Simulation summary

At the r²SCAN level, Rh (fcc) sigma-7 (321)[-111] symmetric tilt grain boundary with B solute (one solute atom per 0.81 nm²) (remark: this method missed its lab check) shows a lowest segregation energy, referenced to an interstitial site in bulk Rh (negative values favour segregation) of -1.07 eV.